First-principles data

HISS run on monoclinic HfO₂, point defect B(Hf), net spin 2 μB at charge +1 and 1 μB at charge 0 (remark: it has rearranged away from the named sites; the same atoms are lower as another defect) finished: mass-weighted displacement ΔQ between the charge states (+1/0) = 3.61 amu^½ Å, largest displacement of an atom between the charge states (+1/0) = 0.16 Å
hybrid DFT (HSE06) run on β-Si₃N₄, point defect Tiᵢ, net spin 2 μB at charge 0 and 1 μB at charge -1, in a metastable form at charge -1 (remark: one charge is never the lowest (negative U)) finished: mass-weighted displacement ΔQ between the charge states (0/-1) = 1.13 amu^½ Å, largest displacement of an atom between the charge states (0/-1) = 0.08 Å
DFT (r2SCAN) run on diamond cubic Si (Fd-3m), Ta on Si's site, net spin 1 μB at charge 0 and 2 μB at charge -1 finished: mass-weighted displacement ΔQ between the charge states (0/-1) = 0.61 amu^½ Å, largest displacement of an atom between the charge states (0/-1) = 0.02 Å
HISS run on α-quartz SiO₂, point defect Siᵢ, net spin 0 μB at charge +2 and 1 μB at charge +1, in a metastable form at charge +1 finished: mass-weighted displacement ΔQ between the charge states (+2/+1) = 8.77 amu^½ Å, largest displacement of an atom between the charge states (+2/+1) = 0.85 Å